We ran OFR2 on ZrMoSi [P6̄2m, #189] and found that its calculated band gap is 0.00 eV. We ran DFT-PBEsol on L12 Cu₃Ag and found that its density of states within about 0.2 eV of the Fermi energy is 0.308 states/eV per atom, its polycrystalline shear modulus in the Voigt-Reuss-Hill approximation is 51.23 GPa, its isotropic Young's modulus in the Voigt–Reuss–Hill (VRH) scheme is 138.1 GPa, its elastic constant C11 is 188.4 GPa, its elastic constant C12 is 133.6 GPa and its elastic constant C44 is 77.77 GPa.